formula & system & theory & remark & CN_eff(Ti) & largest deviation of Ti from its ideal lattice site [Å] & largest deviation of O from its ideal lattice site [Å] \\
\hline
Sr₄Ti₃O₁₀ member of the Ruddlesden-Popper homologous series & (001) film at +1% biaxial strain, space group Fmm2 & r2SCAN+rVV10 & not checked against measurements & 5.9 & 0.07 & 0.06 \\